Calculated properties

trigonal PaCrSiO6 (space group P-31c) / r²SCAN+U / Néel point: 4.9 K / magnetic ordering temperature in the mean-field approximation: 7.3 K / Curie–Weiss temperature: 1.1 K / width of the magnon spectrum: 1.6 meV / largest spin-wave velocity: 0.34 km s⁻¹